Relaxed structures from a DFT study of these cases, among others:
- the reaction 1/2 S2(g) → S(surface) on initially bare NiSi(010), in the setting Pnma, whose b is the shortest axis, after adsorbing 0.9 S per nm²
- the reaction S(g) → S(surface) on initially bare NiSi(010), in the setting Pnma, whose b is the shortest axis, after adsorbing 0.9 S per nm²
- the reaction H2S(g) → S(surface) + H2(g) on initially bare NiSi(010), in the setting Pnma, whose b is the shortest axis, after adsorbing 0.9 S per nm²
- the removal of one surface atom as Ni(g) on initially bare NiSi(010), in the setting Pnma, whose b is the shortest axis, after adsorbing 0.9 S per nm²
- the removal of one surface atom as SiS(g) on initially bare NiSi(010), in the setting Pnma, whose b is the shortest axis, after adsorbing 0.9 S per nm²
- the removal of one surface atom as Ni(g) on bare NiSi(010), in the setting Pnma, whose b is the shortest axis
- the reaction 1/2 S2(g) → S(surface) on initially bare NiSi(010), in the setting Pnma, whose b is the shortest axis, after adsorbing 3.5 S per nm²
- the reaction S(g) → S(surface) on initially bare NiSi(010), in the setting Pnma, whose b is the shortest axis, after adsorbing 3.5 S per nm²

They can include metastable forms and reference structures, such as a clean host or a free molecule. Learned potentials proposed many of the starting structures, and made any amorphous part.

The surface at one coverage (Ni40SSi40), relaxed in r2SCAN+rVV10 with the first 32 atoms held:
81
Lattice="10.1792 0 0 0 11.0949 0 0 0 26" pbc="T T F"
Si 4.181 0.468 2
Si 9.271 0.468 2
Si 1.636 2.305 2
Si 6.726 2.305 2
Ni 5.048 3.819 2
Ni 10.138 3.819 2
Ni 2.503 4.502 2
Ni 7.593 4.502 2
Si 4.181 6.016 2
Si 9.271 6.016 2
Si 1.636 7.853 2
Si 6.726 7.853 2
Ni 5.048 9.367 2
Ni 10.138 9.367 2
Ni 2.503 10.049 2
Ni 7.593 10.049 2
Ni 2.586 1.045 3.674
Ni 7.676 1.045 3.674
Ni 0.041 1.728 3.674
Ni 5.131 1.728 3.674
Si 3.453 3.242 3.674
Si 8.543 3.242 3.674
Si 0.908 5.079 3.674
Si 5.998 5.079 3.674
Ni 2.586 6.593 3.674
Ni 7.676 6.593 3.674
Ni 0.041 7.276 3.674
Ni 5.131 7.276 3.674
Si 3.453 8.79 3.674
Si 8.543 8.79 3.674
Si 0.908 10.626 3.674
Si 5.998 10.626 3.674
Si 4.168 0.472 5.336
Si 9.261 0.464 5.348
Si 1.625 2.317 5.335
Si 6.718 2.324 5.331
Ni 5.034 3.82 5.331
Ni 2.504 4.512 5.318
Ni 7.585 4.505 5.327
Si 4.189 6.019 5.347
Si 9.292 6.001 5.328
Si 1.623 7.862 5.336
Si 6.7 7.872 5.314
Ni 2.495 10.053 5.333
Ni 10.121 3.817 5.36
Ni 5.035 9.367 5.356
Ni 10.126 9.361 5.351
Ni 7.581 10.042 5.384
Ni 7.676 6.579 6.897
Ni 2.582 1.078 7
Ni 7.659 1.085 7.013
Ni 0.023 1.731 7.02
Ni 5.117 1.739 7.003
Si 3.446 3.257 7.015
Si 8.51 3.26 7.04
Si 0.959 5.071 6.99
Si 5.992 5.061 7.013
Ni 2.588 6.613 6.994
Si 8.556 8.729 7.033
Si 3.465 8.782 7.016
Si 0.927 10.651 7.004
Si 5.97 10.672 7.012
Ni 0.047 7.233 7.054
Ni 5.141 7.241 7.063
Ni 10.106 3.844 8.516
Ni 5.016 9.386 8.55
Ni 10.133 9.372 8.523
Ni 7.549 10.048 8.479
Ni 2.486 10.061 8.542
Si 9.283 0.367 8.604
Si 1.648 2.38 8.637
Si 6.714 2.397 8.643
Ni 4.982 3.827 8.572
Ni 2.454 4.497 8.581
Ni 7.526 4.536 8.626
Si 1.692 7.934 8.648
Si 6.753 7.915 8.64
Si 4.202 0.425 8.656
Si 4.162 5.948 8.657
Si 9.318 5.936 8.656
S 7.659 6.412 10.039

The surface at one coverage (Ni40S4Si40), relaxed in r2SCAN+rVV10 with the first 32 atoms held:
84
Lattice="10.1792 0 0 0 11.0949 0 0 0 26" pbc="T T F"
Si 4.181 0.468 2
Si 9.271 0.468 2
Si 1.636 2.305 2
Si 6.726 2.305 2
Ni 5.048 3.819 2
Ni 10.138 3.819 2
Ni 2.503 4.502 2
Ni 7.593 4.502 2
Si 4.181 6.016 2
Si 9.271 6.016 2
Si 1.636 7.853 2
Si 6.726 7.853 2
Ni 5.048 9.367 2
Ni 10.138 9.367 2
Ni 2.503 10.049 2
Ni 7.593 10.049 2
Ni 2.586 1.045 3.674
Ni 7.676 1.045 3.674
Ni 0.041 1.728 3.674
Ni 5.131 1.728 3.674
Si 3.453 3.242 3.674
Si 8.543 3.242 3.674
Si 0.908 5.079 3.674
Si 5.998 5.079 3.674
Ni 2.586 6.593 3.674
Ni 7.676 6.593 3.674
Ni 0.041 7.276 3.674
Ni 5.131 7.276 3.674
Si 3.453 8.79 3.674
Si 8.543 8.79 3.674
Si 0.908 10.626 3.674
Si 5.998 10.626 3.674
Si 4.217 0.454 5.327
Si 9.307 0.454 5.327
Si 1.6 2.324 5.313
Si 6.69 2.324 5.313
Si 4.145 5.997 5.313
Si 9.234 5.997 5.313
Si 1.673 7.867 5.327
Si 6.762 7.867 5.327
Ni 5.045 9.362 5.317
Ni 10.134 9.362 5.317
Ni 2.5 10.054 5.317
Ni 7.59 10.054 5.317
Ni 5.031 3.821 5.39
Ni 10.121 3.821 5.39
Ni 2.486 4.5 5.39
Ni 7.576 4.5 5.39
Ni 2.588 1.015 6.88
Ni 7.678 1.015 6.88
Ni 0.043 7.306 6.88
Ni 5.133 7.306 6.88
Si 3.457 3.146 7.012
Si 8.547 3.146 7.012
Si 0.912 5.175 7.011
Si 6.002 5.175 7.011
Si 3.451 8.826 6.995
Si 8.54 8.826 6.995
Si 0.906 10.59 6.995
Si 5.996 10.59 6.995
Ni 0.056 1.658 7.09
Ni 5.146 1.658 7.09
Ni 2.601 6.663 7.09
Ni 7.691 6.663 7.09
Ni 5.042 3.834 8.453
Ni 10.132 3.834 8.453
Ni 2.497 4.487 8.453
Ni 7.587 4.487 8.453
Si 1.681 2.355 8.628
Si 6.77 2.355 8.628
Si 4.225 5.966 8.628
Si 9.315 5.966 8.628
Ni 4.966 9.356 8.572
Ni 10.056 9.356 8.572
Ni 2.421 10.06 8.573
Ni 7.511 10.06 8.573
Si 4.16 0.377 8.656
Si 9.25 0.377 8.656
Si 1.616 7.944 8.657
Si 6.706 7.944 8.656
S 2.533 0.877 10.071
S 7.622 0.877 10.071
S 5.077 7.445 10.07
S 10.167 7.444 10.07

The surface at one coverage (Ni40S8Si40), relaxed in r2SCAN+rVV10 with the first 32 atoms held:
88
Lattice="10.1792 0 0 0 11.0949 0 0 0 26" pbc="T T F"
Si 4.181 0.468 2
Si 9.271 0.468 2
Si 1.636 2.305 2
Si 6.726 2.305 2
Ni 5.048 3.819 2
Ni 10.138 3.819 2
Ni 2.503 4.502 2
Ni 7.593 4.502 2
Si 4.181 6.016 2
Si 9.271 6.016 2
Si 1.636 7.853 2
Si 6.726 7.853 2
Ni 5.048 9.367 2
Ni 10.138 9.367 2
Ni 2.503 10.049 2
Ni 7.593 10.049 2
Ni 2.586 1.045 3.674
Ni 7.676 1.045 3.674
Ni 0.041 1.728 3.674
Ni 5.131 1.728 3.674
Si 3.453 3.242 3.674
Si 8.543 3.242 3.674
Si 0.908 5.079 3.674
Si 5.998 5.079 3.674
Ni 2.586 6.593 3.674
Ni 7.676 6.593 3.674
Ni 0.041 7.276 3.674
Ni 5.131 7.276 3.674
Si 3.453 8.79 3.674
Si 8.543 8.79 3.674
Si 0.908 10.626 3.674
Si 5.998 10.626 3.674
Si 9.277 0.449 5.319
Si 4.179 0.471 5.321
Si 6.729 2.338 5.298
Ni 5.019 3.8 5.316
Ni 2.49 4.509 5.349
Si 4.188 5.997 5.319
Si 9.268 6.019 5.321
Si 1.639 7.886 5.298
Ni 10.108 9.347 5.316
Ni 7.58 10.057 5.349
Si 1.637 2.321 5.352
Ni 10.127 3.819 5.382
Ni 7.606 4.511 5.361
Si 6.727 7.869 5.352
Ni 5.038 9.366 5.382
Ni 2.516 10.059 5.361
Ni 7.658 1.062 6.932
Ni 5.15 1.75 6.948
Si 6.014 5.032 6.931
Ni 2.568 6.609 6.932
Ni 0.06 7.297 6.948
Si 0.925 10.579 6.931
Ni 0.037 1.68 7.035
Si 0.903 5.112 7.018
Ni 5.127 7.227 7.035
Si 5.993 10.659 7.018
Ni 2.612 1.092 7.052
Si 8.555 3.238 7.066
Si 3.413 3.283 7.089
Ni 7.702 6.639 7.052
Si 3.465 8.785 7.066
Si 8.503 8.831 7.089
Si 4.187 0.399 8.627
Ni 5.063 3.809 8.628
Ni 10.143 3.858 8.59
Ni 7.508 4.491 8.629
Si 9.277 5.946 8.627
Ni 5.054 9.406 8.59
Ni 10.152 9.357 8.628
Ni 2.419 10.038 8.629
Si 9.344 0.417 8.652
Ni 2.474 4.66 8.654
Si 4.254 5.964 8.652
Ni 7.564 10.207 8.654
Si 6.831 2.284 8.756
Si 1.742 7.831 8.756
Si 1.417 1.677 8.855
Si 6.506 7.224 8.855
S 4.877 1.978 9.993
S 9.967 7.526 9.993
S 1.498 3.331 10.147
S 6.045 5.43 10.146
S 6.588 8.878 10.147
S 0.956 10.978 10.146
S 7.926 1.008 10.176
S 2.837 6.555 10.176

The surface at one coverage (Ni40S8Si40), relaxed in r2SCAN+rVV10 with the first 32 atoms held:
88
Lattice="10.1792 0 0 0 11.0949 0 0 0 26" pbc="T T F"
Si 4.181 0.468 2
Si 9.271 0.468 2
Si 1.636 2.305 2
Si 6.726 2.305 2
Ni 5.048 3.819 2
Ni 10.138 3.819 2
Ni 2.503 4.502 2
Ni 7.593 4.502 2
Si 4.181 6.016 2
Si 9.271 6.016 2
Si 1.636 7.853 2
Si 6.726 7.853 2
Ni 5.048 9.367 2
Ni 10.138 9.367 2
Ni 2.503 10.049 2
Ni 7.593 10.049 2
Ni 2.586 1.045 3.674
Ni 7.676 1.045 3.674
Ni 0.041 1.728 3.674
Ni 5.131 1.728 3.674
Si 3.453 3.242 3.674
Si 8.543 3.242 3.674
Si 0.908 5.079 3.674
Si 5.998 5.079 3.674
Ni 2.586 6.593 3.674
Ni 7.676 6.593 3.674
Ni 0.041 7.276 3.674
Ni 5.131 7.276 3.674
Si 3.453 8.79 3.674
Si 8.543 8.79 3.674
Si 0.908 10.626 3.674
Si 5.998 10.626 3.674
Si 9.277 0.449 5.319
Si 4.179 0.472 5.321
Si 6.729 2.338 5.298
Ni 5.019 3.8 5.316
Ni 2.49 4.509 5.349
Si 4.188 5.997 5.319
Si 9.268 6.019 5.321
Si 1.639 7.886 5.299
Ni 10.108 9.347 5.316
Ni 7.58 10.057 5.348
Si 1.637 2.322 5.352
Ni 10.127 3.819 5.382
Ni 7.606 4.511 5.36
Si 6.727 7.869 5.352
Ni 5.038 9.367 5.382
Ni 2.516 10.058 5.36
Ni 7.658 1.061 6.932
Ni 5.15 1.75 6.948
Si 6.014 5.032 6.931
Ni 2.568 6.609 6.933
Ni 0.06 7.297 6.947
Si 0.924 10.58 6.93
Ni 0.037 1.68 7.035
Si 0.903 5.112 7.018
Ni 5.127 7.227 7.035
Si 5.993 10.659 7.018
Ni 2.613 1.092 7.051
Si 8.555 3.238 7.066
Si 3.413 3.283 7.089
Ni 7.702 6.639 7.051
Si 3.466 8.785 7.066
Si 8.502 8.83 7.089
Si 4.187 0.399 8.627
Ni 5.062 3.809 8.629
Ni 10.143 3.859 8.59
Ni 7.508 4.492 8.629
Si 9.277 5.946 8.627
Ni 5.054 9.406 8.59
Ni 10.152 9.358 8.628
Ni 2.418 10.04 8.628
Si 9.342 0.418 8.652
Ni 2.473 4.659 8.653
Si 4.253 5.965 8.652
Ni 7.563 10.207 8.653
Si 6.831 2.284 8.755
Si 1.742 7.832 8.756
Si 1.417 1.674 8.856
Si 6.507 7.221 8.856
S 4.877 1.978 9.994
S 9.967 7.526 9.993
S 1.499 3.33 10.146
S 6.045 5.429 10.147
S 6.589 8.877 10.146
S 0.956 10.977 10.146
S 7.924 1.007 10.175
S 2.835 6.555 10.176

The surface at one coverage (Ni40S12Si40), relaxed in r2SCAN+rVV10 with the first 32 atoms held:
92
Lattice="10.1792 0 0 0 11.0949 0 0 0 26" pbc="T T F"
Si 4.181 0.468 2
Si 9.271 0.468 2
Si 1.636 2.305 2
Si 6.726 2.305 2
Ni 5.048 3.819 2
Ni 10.138 3.819 2
Ni 2.503 4.502 2
Ni 7.593 4.502 2
Si 4.181 6.016 2
Si 9.271 6.016 2
Si 1.636 7.853 2
Si 6.726 7.853 2
Ni 5.048 9.367 2
Ni 10.138 9.367 2
Ni 2.503 10.049 2
Ni 7.593 10.049 2
Ni 2.586 1.045 3.674
Ni 7.676 1.045 3.674
Ni 0.041 1.728 3.674
Ni 5.131 1.728 3.674
Si 3.453 3.242 3.674
Si 8.543 3.242 3.674
Si 0.908 5.079 3.674
Si 5.998 5.079 3.674
Ni 2.586 6.593 3.674
Ni 7.676 6.593 3.674
Ni 0.041 7.276 3.674
Ni 5.131 7.276 3.674
Si 3.453 8.79 3.674
Si 8.543 8.79 3.674
Si 0.908 10.626 3.674
Si 5.998 10.626 3.674
Si 4.184 0.378 5.229
Si 9.265 0.449 5.321
Si 1.629 2.348 5.281
Si 6.739 2.351 5.31
Ni 10.13 3.84 5.317
Si 6.729 7.827 5.337
Ni 5.035 9.327 5.349
Ni 10.149 9.357 5.335
Ni 2.468 10 5.322
Ni 5.022 3.846 5.353
Ni 2.473 4.515 5.369
Ni 7.588 4.546 5.377
Si 4.121 6.047 5.377
Si 9.275 6.074 5.415
Si 1.59 7.763 5.425
Ni 7.589 10.035 5.368
Ni 2.62 0.993 6.828
Ni 5.098 1.711 6.801
Ni 7.658 1.064 7.006
Ni 0.083 1.72 6.952
Si 3.46 3.219 6.999
Si 8.591 3.228 6.95
Si 5.945 5.071 7.04
Ni 5.096 7.247 7.048
Si 3.426 8.794 6.995
Si 8.632 8.79 6.98
Si 5.964 10.702 6.965
Si 0.889 5.006 7.062
Ni 7.654 6.674 7.088
Si 0.901 10.601 7.055
Ni 0.064 7.196 7.19
Ni 2.564 6.627 7.25
Si 1.718 2.21 8.522
Ni 7.566 4.472 8.456
Ni 4.957 9.497 8.546
Ni 7.557 10.011 8.501
Si 4.184 0.528 8.619
Si 9.209 0.481 8.576
Ni 5.07 3.707 8.589
Ni 2.422 4.367 8.603
S 6.553 8.013 8.585
Ni 2.503 10.072 8.617
Ni 10.072 9.449 8.732
Si 7.132 2.334 8.833
Ni 10.123 3.619 8.803
Si 4.2 5.817 8.752
S 8.874 6.045 8.99
S 1.456 7.86 9.042
S 5.321 1.921 9.967
S 2.319 0.816 10.053
S 8.947 1.995 10.163
S 8.553 9.425 10.445
S 1.304 4.432 10.477
S 4.341 9.19 10.612
Si 8.141 7.308 10.701
Si 4.574 7.093 10.761
Si 1.252 6.524 10.894
S 6.44 6.534 11.787
S 9.739 6.916 12.14
S 2.972 6.657 12.178

The surface at one coverage (Ni40S16Si40), relaxed in r2SCAN+rVV10 with the first 32 atoms held:
96
Lattice="10.1792 0 0 0 11.0949 0 0 0 26" pbc="T T F"
Si 4.181 0.468 2
Si 9.271 0.468 2
Si 1.636 2.305 2
Si 6.726 2.305 2
Ni 5.048 3.819 2
Ni 10.138 3.819 2
Ni 2.503 4.502 2
Ni 7.593 4.502 2
Si 4.181 6.016 2
Si 9.271 6.016 2
Si 1.636 7.853 2
Si 6.726 7.853 2
Ni 5.048 9.367 2
Ni 10.138 9.367 2
Ni 2.503 10.049 2
Ni 7.593 10.049 2
Ni 2.586 1.045 3.674
Ni 7.676 1.045 3.674
Ni 0.041 1.728 3.674
Ni 5.131 1.728 3.674
Si 3.453 3.242 3.674
Si 8.543 3.242 3.674
Si 0.908 5.079 3.674
Si 5.998 5.079 3.674
Ni 2.586 6.593 3.674
Ni 7.676 6.593 3.674
Ni 0.041 7.276 3.674
Ni 5.131 7.276 3.674
Si 3.453 8.79 3.674
Si 8.543 8.79 3.674
Si 0.908 10.626 3.674
Si 5.998 10.626 3.674
Si 9.207 0.438 5.301
Si 4.199 0.484 5.341
Si 1.662 2.327 5.31
Ni 10.111 3.812 5.304
Ni 2.509 4.54 5.332
Si 9.217 6.009 5.342
Si 6.692 2.279 5.359
Ni 5.051 3.846 5.354
Ni 7.557 4.497 5.368
Si 4.175 6.076 5.36
Si 1.639 7.808 5.39
Si 6.713 7.788 5.391
Ni 5.059 9.348 5.361
Ni 10.13 9.343 5.364
Ni 2.518 10.05 5.375
Ni 7.587 10.004 5.364
Ni 0.024 1.727 6.822
Si 3.466 3.239 6.918
Si 0.933 10.702 6.93
Si 8.538 3.255 7.015
Si 0.891 5 6.973
Si 5.971 5.096 7.044
Ni 0.014 7.203 7.018
Si 3.43 8.733 6.999
Si 6.041 10.662 6.962
Ni 2.625 1.108 7.054
Ni 7.667 1.113 7.123
Ni 5.156 1.691 7.078
Ni 5.133 7.248 7.09
Si 8.553 8.773 7.069
Ni 2.558 6.594 7.192
Ni 7.641 6.626 7.2
Ni 5.074 9.387 8.433
Si 9.349 0.374 8.511
Ni 2.486 4.518 8.544
Ni 0.047 9.395 8.469
Ni 2.539 10.179 8.47
Ni 10.152 3.662 8.575
Ni 4.933 3.824 8.577
Ni 7.507 4.402 8.644
Si 9.274 5.754 8.573
Ni 7.59 10.057 8.626
S 4.264 0.28 8.749
Si 1.824 2.296 8.79
S 6.625 2.402 8.79
S 4.165 5.937 8.752
S 6.731 8.026 8.814
Si 1.232 7.372 8.933
S 0.003 1.844 9.962
S 3.254 3.159 10.14
S 1.589 9.098 10.098
S 0.298 6 10.358
S 6.967 4.992 10.907
S 7.135 10.736 10.936
S 5.268 7.93 12.22
Si 6.853 6.523 12.416
S 8.512 7.844 12.541
Si 6.927 9.249 12.455
Si 6.946 0.96 12.64
S 5.273 2.265 12.58
Si 6.842 3.696 12.622
S 8.5 2.39 12.895
S 6.633 5.215 14.092
S 6.802 10.553 14.139
